Calculated properties

Calculations on an ordered monolayer of the silanetriol C11H26O3Si (O-H* + R-Si(OH)3 → O-Si(OH)2R* + H2O, R = undecyl) on hydroxylated α-Al2O3(0001), with 15.3 bridging OH per nm² with rev-vdW-DF2 (remark: this kind of calculation missed its lab check; the silanes aren't cross-linked) yield a packing density with the lowest energy per molecule (out of 3.41 and 5.11) of 3.41 molecules/nm².

Calculations on one H2 molecule in amorphous HfSiO4 with transition-state theory on r2SCAN+rVV10 (remark: not checked against measurements; a learned potential made the glass; uncertain by an order of magnitude or more; a real film may be far more permeable; in some cells the top is approximate, as no saddle converged) yield a log10 of the permeability in mol/(m s Pa) (dilute gas, 25 °C, median over 5 cells) of -24.4, a log10 of the permeability in mol/(m s Pa) (dilute gas, 200 °C, median over 5 cells) of -20.3, a log10 of the permeability in mol/(m s Pa) (dilute gas, 400 °C, median over 5 cells) of -18.2 and a log10 of the permeability in mol/(m s Pa) (dilute gas, 900 °C, median over 5 cells) of -16.1.

With scalar-relativistic r2SCAN, we obtain for an isolated neutral Ge–Tc atom pair (lowest electronic state found) a highest occupied orbital energy (0.3 Å apart) of -4.04 eV, a highest occupied orbital energy (0.35 Å apart) of -5.05 eV, a highest occupied orbital energy (0.4 Å apart) of -5.16 eV, a highest occupied orbital energy (0.45 Å apart) of -5.12 eV, a highest occupied orbital energy (0.5 Å apart) of -3.86 eV and a highest occupied orbital energy (0.6 Å apart) of -3.96 eV.

Calculations on gaseous NiCl2(AsH3) (name: (arsine)dichloronickel) with B2GP-PLYP-D3(BJ)//ωB97X-D3(BJ) (remark: the singlet is spin-contaminated, so the true gap may differ much) yield an electronic energy of the singlet relative to the triplet of 0.50 eV.